Computed values

| Formula | Case | Method | Remark | Bond length Si-F [Å] | Bond length Si-H [Å] | Shortest bond length Si-Ru (to the surface) [Å] | Longest bond length Si-Ru (to the surface) [Å] | Height above the adsorbate-free surface's top heavy atom [Å] |
|---|---|---|---|---|---|---|---|---|
| Ru(0001), with a full layer of H in fcc hollows | Si atom (bonded to 2 F and H, and to 3 Ru of the surface) of intact adsorbed SiF2, coverage 0.99 per nm² | r2SCAN+rVV10 | a bond of the surface opens | 1.59 | 1.71 | 2.31 | 2.92 | 2.1 |